Calculated properties

PET-OMAD-S (machine-learned potential) run on NaSr2Pb2B3N6 (No. 69) (remark: doubtful: the cell and its end members may not have kept one structure) finished: ΔH_mix relative to NaSr4B3N6 (Im-3m) and NaPb4B3N6 (Im-3m) = -14.02 meV per atom